{"compound": "Mg₂Y₂Cu₂As₃P", "space_group": "Cm, No. 8", "method": "PET-MAD-S 1.6 (machine-learned potential)", "atomic volume [Å³ per atom]": 20.2}